Simulation summary

AlEt3 adsorbed on fluorinated wurtzite ZnO(10-10), with 11.9 F per nm², coverage 0.75 × 10¹⁴ cm⁻², molecular state by r2SCAN+rVV10 (remark: the surface is metastable, as it has a lower form; a bond of the surface opens) => shortest interfacial C-Zn bond, adsorbate C to substrate Zn 2.00 Å, shortest interfacial Al-F bond, adsorbate Al to substrate F 1.78 Å, largest change in aluminum-carbon bond length on adsorption 0.350 Å
CoCp2 adsorbed on bare amorphous InGaZnO4, coverage 0.86 × 10¹⁴ cm⁻², molecular state by r2SCAN+rVV10 (remark: the gap nearly closes, so it's sensitive to the cell and method; one small patch, and a learned potential made the glass) => shortest interfacial C-Zn bond, adsorbate C to substrate Zn 2.23 Å, largest change in cobalt-carbon bond length on adsorption 0.113 Å, largest Δr(C–C) upon adsorption -0.036 Å
C₂H₂(ads) on Zn-precovered Rh(111) with an Zn areal density of 15.9 × 10^14 cm⁻², simulation cell of 1.01 nm² in the surface plane by rev-vdW-DF2 => nearest-neighbour C_ads–Zn_surf distance 2.02 Å, C-H bond length of the adsorbed species 1.10 Å, carbon–carbon bond length in the adsorbate 1.37 Å